Simulation summary

formula & method & result \\
\hline
cubic GaP(110)/cuprite Cu2O(110) & r2SCAN+rVV10 with HSE06 band edges & valence band offset E_v(film) − E_v(substrate) -0.0461 eV; conduction band offset E_c(film) − E_c(substrate) 0.214 eV \\
cubic AlP(100) covered by hexagonal KSnAs(10-10) & r2SCAN+rVV10 & shortest interatomic distance across the interface 2.54 Å; interface dipole -2.39 eV \\